First-principles data

DFT-PBEsol predicts that HgBeZnTe3 (space group No. 156) has a computed bandgap energy of 0.61 eV. OFR2 predicts that TaVN (space group No. 164) has a formation energy per atom of -0.96 eV per atom. DFT-HSE06 predicts that TaHfWMo (space group F-43m) has a density of states within about 0.2 eV of the Fermi energy of 0.981 states/eV per atom and a mean Fermi velocity ⟨vF⟩ of 6.346 10⁵ m/s. DFT (LDA) predicts that PdIn (space group No. 221) has a density of states within about 0.2 eV of the Fermi energy of 0.339 states/eV per atom and a mean Fermi velocity ⟨vF⟩ of 10.14 10⁵ m/s. HISS predicts that La4Hg3Zn (space group No. 123) (at a pressure of 8 GPa) has a density of states within about 0.2 eV of the Fermi energy of 0.770 states/eV per atom. DFT-r2SCAN predicts that CeFeGe3 (space group No. 107) (uniaxially strained by -2% along [001]) (remark: without LO-TO splitting) has a highest-frequency Γ mode without LO–TO splitting of 332 cm-1. rSCAN predicts that Rb2Ba2AsSb (space group No. 99) has a computed bandgap energy of 1.05 eV. PET-OMat-S (machine-learned potential) gives PbSnSSe (space group R3m) (+1.6% biaxial strain in the (0001) plane) a softest optical mode frequency at q = 0 (negative if unstable) of -43.68 cm-1.